Au8In3 (space group C2/m) / r²SCAN / a-axis lattice constant: 9.504 Å / b lattice parameter: 4.081 Å / cell parameter along the c axis: 10.87 Å
Au3Ba2 (space group R-3m) / PBEsol / bulk modulus B0: 40 GPa
Ir2MnTe6 (space group C2/m) / r²SCAN / enthalpy of formation: -0.3 eV/atom
AuCuGa2O4 (space group P-6m2), (11-20) surface, 7.5 Å film / HISS+SOC / ionization potential (IP): 5.2 eV
N3Ti5V (space group Cmmm), S_N (site 4 of 4), 1 in 12 / vdW-DF-cx (remark: doubtful: it includes the strain energy of another functional's geometry) / substitution energy E_sub: 2.6 eV
AgPd4 (space group C2/m), In_Pd (next to 4 Ag and 8 Pd), 1 in 28 / PBEsol (remark: doubtful: it relaxed to a cell whose proportions differ from the given one's by over 8%) / mean density of states in a window of roughly ±0.4 eV centred on EF: 1.300 states/eV per atom
Hf2In3Ti4 (space group C2/m) / r2SCAN+D3(BJ) / enthalpy of formation: -0.2 eV/atom
Ga2Hf6Ru (space group P-62m), Pb_Ga, 1 in 6 / optB88-vdW / mean density of states in a window of roughly ±0.4 eV centred on EF: 0.947 states/eV per atom
Pb2Sn6Se5S3 (space group Cm) / LDA (remark: doubtful: it includes the strain energy of another functional's geometry) / excess enthalpy over a mechanical mixture of Pm PbSn3S4 and Pm PbSn3Se4: 9.676 meV/atom
ScNb2B4 (space group Immm), (010) surface, 8.4 Å film / PBEsol / surface energy per unit area: 4.0 J m-2
YAu4Sn (space group P4/mmm), (101) surface, 13.5 Å film / HSEsol (remark: doubtful: it includes the strain energy of another functional's geometry) / surface energy per unit area: 1.2 J m-2
HIOSr (space group P6_3mc), neutral O_i, 32-atom cell, from the pure elements / HSE06 / defect formation energy: 0.5 eV
Ca2CdAsBi (space group Cmc21), (110) surface, 8.6 Å film / HSE06 / mean nearest-neighbour distance: 2.776 Å / slab thickness between the outermost nuclei: 7.974 Å / minimum nearest-neighbour distance: 2.633 Å
Ge2MnSe4 (space group R-3m), Ti substituting for Mn, 1 in 4 / PBEsol (remark: doubtful: it includes the strain energy of another functional's geometry) / substitution energy E_sub: -1.6 eV
PtZnZr (space group P-62m) / r²SCAN / mean density of states in a window of roughly ±0.4 eV centred on EF: 0.597 states/eV per atom
O4TiV (space group Pmma), (100) surface, 7.6 Å film / r²SCAN / surface energy per unit area: 0.7 J m-2